At the DFT (PBEsol) level, the perovskite modification of NaTaO3 ((111) film at +2% biaxial strain, space group P21/c, pseudocubic axes a ≤ b ≤ c) (remark: not checked against measurements) shows a lattice constant a of 3.923 Å, a lattice constant b of 3.923 Å, a lattice constant c of 3.930 Å, a volume per formula unit of 60.46 Å³, a mean bond angle at the anions that join octahedra of 161.1 degrees and a largest deviation of a cell angle from 90° of 1.3 degrees.